## wurtzite AlN with Ca on 8.33% of the cation sites and V on 4.17% of the cation sites, stress-free, one quasi-random Al42Ca4V2N48 cell, lowest unconstrained path found for polarization reversal in 48 formula units
DFT-r2SCAN results
remark: not checked against measurements
energy barrier for polarization reversal: 62.6 meV per formula unit

## adsorbate-free Au(111) surface, ordered monolayer of the carboxylic acid C9H18O2 (R-COOH → RCOO* + ½ H2, R = octyl), 5.49 molecules/nm², 2 per cell
BEEF-vdW on rev-vdW-DF2 geometries results
remark: not checked against measurements; without the herringbone reconstruction
energy change per molecule on reaction of the gas with the uncoated surface (negative if energy is released): 0.24 eV
bare-substrate work function: 5.37 eV

## GaLi2Pd (F-43m), single-crystalline, specularity parameter p = 0, average over crystal orientations
PBEsol + a Boltzmann size-effect model results
remark: not checked against measurements; its bulk resistivity comes from a calculation that missed its lab check
resistivity of a 5 nm wide square wire at 295 K: 23.9 μΩ-cm
resistivity of a 10 nm wide square wire at 295 K: 16.0 μΩ-cm
resistivity of a 20 nm wide square wire at 295 K: 12.0 μΩ-cm
resistivity of a 50 nm wide square wire at 295 K: 9.64 μΩ-cm

## Zr-alloyed SrTiO3 perovskite with 1 Zr on the Ti sublattice per 4 formula units, (001)-oriented film under 0% biaxial strain, space group P1, pseudocubic setting with a ≤ b
r²SCAN+rVV10 results
remark: not checked against measurements; for one orientation of the dopants; omits the quantum motion that keeps real SrTiO3 non-polar; includes local shifts around the defects
polar displacement parallel to a averaged over titanium sites: 0.056 Å
mean Ti polar displacement along the b axis: 0.055 Å
average polar displacement of Ti along c: 0.083 Å

## nitrogen substituting for oxygen in amorphous InGaZnO4 with a low density of 5.53 g/cm³, O site, d(O–In) = 2.13, 2.16, 2.22, 2.34 Å in the pristine structure
HSE06 (relaxed in HSE06) results
remark: a learned potential made the glass; not checked against measurements, and a related check on crystals missed; one site in one model
V_O filling energy per ½N2 (charge 0 vacant, -1 occupied, εF at the CBM, negative if energy is released): 0.36 eV
V_O filling energy per ½N2 (charge +2 vacant, -1 occupied, εF at the CBM, negative if energy is released): -0.94 eV

## GaMe3 adsorbed on hydroxylated monoclinic HfO2(001), with 7.6 bridging OH per nm², coverage 0.95 per nm², intact
HSE06-D3//r²SCAN+rVV10 results
remark: not checked against measurements
adsorption energy, defined as E(adsorbate/surface) − E(surface) − E(free adsorbate): -1.24 eV

## TiN(100) (clean surface), MoCl5 adsorbed on a full inhibitor layer of CF3COOH (bound by CF3COOH → C2O2F3* + ½ H2; 5.6 per nm²), less one molecule per cell,, in-plane cell area 1.78 nm²
transition-state theory on optB88-vdW//r²SCAN+rVV10 results
remark: not checked against measurements; with estimated vibrations
log10 of the first-order rate constant for molecular desorption in s⁻¹ at 250 °C: 12.2

## w-Ga0.75Sc0.25N:Y with Y at 16.7% of cation sites, fully relaxed, single Ga28Sc12Y8N48 SQS
r²SCAN+rVV10 results
remark: the same calculation in HSE06 missed its lab check
calculated bandgap (counting any defect levels): 2.58 eV

## SiCH3(ads) + H(ads) → CH4(ads) + Si(ads) on Co/Si-terminated CoSi(100)
RPBE//rev-vdW-DF2 results
remark: not checked against measurements
energy of reaction with all species adsorbed separately: -0.02 eV

## gaseous Hf(GeH3)Cl3, name: trichloro(germyl)hafnium
r²SCAN-D4//ωB97X-D3(BJ) results
remark: not checked against measurements
vertical ionization potential: 9.52 eV
adiabatic IE: 8.83 eV
vertical electron affinity (VEA): 0.99 eV
adiabatic electron affinity Eea: 1.38 eV
vertical detachment energy of the anion: 2.13 eV

## gas-phase dissociation Htfac → CH3C(O)CHCCF3 + OH, parent molecule: trifluoroacetylacetone (enol)
r²SCAN-D4//ωB97X-D3(BJ) results
remark: not checked against measurements
energy required to break the bond at T = 0 K: 5.04 eV

## gaseous NbBr
PBE0-D3(BJ) results
d_Nb-Br (central atom-ligand bond): 2.437 Å
IAO partial charge of the central Nb atom: 0.38 e
central-atom Nb charge from Bader charge analysis: 0.60 e

## bare rutile SnO2(110), surface Sn atom (bonded to 5 O; 1.6 Å below the surface's top heavy atom; one of 6 alike)
PBEsol ΔSCF on r²SCAN+rVV10 geometries results
remark: its lab check passed, but had no case like this; less sure, as electrons probably drifted into a level that the hole pulls down
Sn 3d5/2 CLS relative to the substrate component: 0.79 eV

## SiH3SiH2SiH2(ads) → SiH2SiH2(ads) + SiH3(ads) on NiSi2(111) with Si termination
harmonic transition-state theory on r²SCAN+rVV10//rev-vdW-DF2 results
remark: the same calculation in rev-vdW-DF2 missed its lab check on barriers
200 °C forward rate constant, log10(k/s⁻¹): 3.3
300 °C forward rate constant, log10(k/s⁻¹): 4.8
400 °C forward rate constant, log10(k/s⁻¹): 5.9
log10 of the site-normalized backward rate constant in s⁻¹ at unit coverages, 300 °C: -4.3

## GaAs (gallium(III) arsenide) (F-43m), chromium on the gallium sublattice at the Ga-core 90° Shockley partial dislocation, Burgers vector 1/6⟨112⟩, line along ⟨110⟩, glide plane (111), core structure: glide set, with the double-period reconstruction, one defect per 16.0 Å of line
HSE06 on r²SCAN geometries results
remark: the same calculation in r2SCAN missed its lab check in Si; includes the potential of a charged line, which depends on the cell
defect–dislocation interaction energy, attraction counted as positive, Fermi energy 0.45 eV above the valence band edge: 1.00 eV
defect–dislocation interaction energy, attraction counted as positive, Fermi energy 1.19 eV above the valence band edge: 0.50 eV

## Mn replacing Al at the metastable configuration of the θ-CuAl2 Σ5 (310)[001] symmetric tilt GB, one impurity atom per 0.91 nm²
DFT-PBEsol results
remark: not checked against measurements
effect of solute on work of separation, per solute atom, Rice-Wang (positive = cohesion-enhancing, negative = embrittling), without solute rearrangement to other surface sites: 0.53 eV

## H solute at the Σ3 (112)[1-10] STGB in fcc Rh, one impurity atom per 0.71 nm²
DFT-r2SCAN results
remark: not checked against measurements
interstitial free-surface segregation energy relative to bulk Rh, solute left where the cleavage places it (negative when bound): -0.81 eV

## amorphous SiO2 with 4.1 OH per 100 Å² of surface, Mo(CO)6 adsorbed on a full inhibitor layer of 1,3-dimethylimidazol-2-ylidene (bound by IMe + H* → C5H9N2*; 0.7 per nm²), in-plane cell area 1.45 nm²
r²SCAN+rVV10 results
remark: one patch of a glass that a learned potential made; the slab has a lower form
d_min(O_molecule–H_surface): 2.04 Å
Δz of the precursor's Mo from the undisturbed layer's top heavy atom, positive above it: 2.0 Å
net QTAIM (Bader) charge of the adsorbed species: -0.01 e

## gas-phase dissociative ionization e⁻ + InMeF → InF⁺ + CH3 + 2 e⁻
ωB97M-V//ωB97X-D3(BJ) results
remark: not checked against measurements
thermochemical reaction threshold ΔE(0 K): 10.52 eV

## Ti2N (dititanium nitride) (P42/mnm), Mn_Ti
optB86b-vdW on r²SCAN geometries results
local magnetic moment on Mn: 1.91 μ_B

## the gas-phase reaction CoBr2 + H2 → CoHBr + HBr
ωB97M-V//PBE0-D3(BJ) results
remark: not checked against measurements; the saddle lies below the separated products; oxidative addition wasn't searched
Δ‡H (one step, 298 K, from separated reactants): 138.0 kJ mol⁻¹
apparent Gibbs free energy barrier of the single step at 298 K and 1 bar, relative to infinitely separated reactants: 161 kJ mol⁻¹
apparent Gibbs free energy barrier of the single step at 500 K and 1 bar, relative to infinitely separated reactants: 178 kJ mol⁻¹
apparent Gibbs free energy barrier of the single step at 700 K and 1 bar, relative to infinitely separated reactants: 195 kJ mol⁻¹

## a-InGaZnO (In:Ga:Zn = 4:2:3), O atom (bonded to 3 In; 2.06 Å from the defect) at interstitial H (charge +1; as a hydroxyl; nearest metals Zn at 2.4 Å, In at 2.5 Å, Zn at 2.5 Å, In at 2.6 Å and In at 2.6 Å)
HSE06 on r²SCAN geometries results
remark: such values missed their lab check; a learned potential made the glass
C_Q(¹⁷O): 5.70 MHz

## aqueous [Cd(C3H4N2)(H2O)5]²⁺ ion, octahedral, singlet, ligand bound by 1 ring N, protonated at ring N; ligand, in any protonation state: pyrazole
ωB97M-V/SMD//B3LYP-D4 with no outer waters results
IAO partial charge of Cd: 1.58 e
intrinsic atomic orbital charge on the pyrazole ligand: 0.10 e
average IAO charge per water ligand: 0.06 e
IAO charge on the most positive H: 0.433 e

## Xe + W system (two neutral atoms in free space), minimum-energy electronic state among those found
scalar-relativistic r²SCAN results
ΔE from the lowest to the next-lowest electronic configuration found at R = 2 Å: 0.55 eV
ΔE from the lowest to the next-lowest electronic configuration found at R = 2.2 Å: 0.03 eV
ΔE from the lowest to the next-lowest electronic configuration found at R = 2.4 Å: 0.44 eV
ΔE from the lowest to the next-lowest electronic configuration found at R = 2.6 Å: 0.67 eV
ΔE from the lowest to the next-lowest electronic configuration found at R = 2.8 Å: 0.78 eV
ΔE from the lowest to the next-lowest electronic configuration found at R = 3 Å: 0.80 eV